With DD-PBE0 on HSE06 geometries, we obtain for an Au interstitial in 4H-SiC (4H polytype, charge 0, spin 1/2, about C1 symmetry, nucleus: Si with 4 C at 1.85 to 1.91 Å and 1 Si at 2.45 Å, 2.45 Å from the atom with the most spin) (remark: this charge is never the stable one; the isotropic part lacks core polarization) an isotropic ²⁹Si hyperfine coupling a of -23.3 MHz and an axial ²⁹Si hyperfine coupling b (A∥ = a + 2b) of -0.35 MHz.

With r²SCAN on HSE06 geometries, we obtain for a Re interstitial in Si (charge 0, spin 1/2, about D2 symmetry, nucleus: Si with 4 Si at 2.35 to 2.39 Å and 1 Re at 2.72 Å, 2.72 Å from the atom with the most spin, mean of 2 alike, the higher in axial coupling's size of 2 such) (remark: rough, as it's sensitive to the k-mesh; the isotropic part lacks core polarization) an isotropic ²⁹Si hyperfine coupling a of 21.3 MHz and an axial ²⁹Si hyperfine coupling b (A∥ = a + 2b) of -0.84 MHz.